Calculated properties

[optB88-vdW+U] ordered Cd0.25Hg0.25Zn0.5Te (P-4m2): computed widest gap in the density of states around E_F = 0.325 eV, computed energy gap between occupied and unoccupied states = 0.325 eV
[hybrid DFT (HSE06)] Cd5HgS4Te2 (P1), Cl-on-S substitution (ClS) (site 3 of 4), 1 out of 16: computed widest gap in the density of states around E_F = 0.771 eV, computed energy gap between occupied and unoccupied states = 0.000 eV
[hybrid DFT (HSE06)] ordered Hg0.8Zn0.2Se0.2Te0.8 (I-4), Al-on-Hg substitution (AlHg), 1 out of 12: computed widest gap in the density of states around E_F = 0.347 eV, computed energy gap between occupied and unoccupied states = 0.000 eV
[hybrid DFT (HSE06)] cobalt orthotitanate (Imma), Ta-on-Ti substitution (TaTi), 1 out of 4 (remark: not the ground state; doubtful): computed widest gap in the density of states around E_F = 1.440 eV, computed energy gap between occupied and unoccupied states = 0.473 eV, total magnetic moment per cell = 23 μ_B, maximum spin magnetic moment on a single atom = 2.706 μ_B
[hybrid DFT (HSE06)] Y2Sc3AlN6 (C2), Cd substituting for Sc (site 2 of 3), 1 in 9: computed widest gap in the density of states around E_F = 1.770 eV, computed energy gap between occupied and unoccupied states = 0.000 eV
[DFT (r2SCAN)] HfZrVS6, Cr substituting for V in a sheet, 1 in 4 (remark: doubtful: the moment doesn't fit the electron count, so bands are partly filled on this k-mesh): computed widest gap in the density of states around E_F = 0.308 eV, computed energy gap between occupied and unoccupied states = 0.000 eV
[DD-PBE0] TlCrF6 (R-3), neutral Xe interstitial (Xe(i)), 32 atoms/cell: computed widest gap in the density of states around E_F = 3.375 eV, computed energy gap between occupied and unoccupied states = 3.375 eV, total magnetic moment per cell = 12 μ_B, maximum spin magnetic moment on a single atom = 2.855 μ_B
[hybrid DFT (HSE06)] K4GaBr5 (I4), neutral Br vacancy (6-fold site), 30-atom cell: computed widest gap in the density of states around E_F = 2.750 eV, computed energy gap between occupied and unoccupied states = 1.204 eV, total magnetic moment per cell = 1 μ_B, maximum spin magnetic moment on a single atom = 0.255 μ_B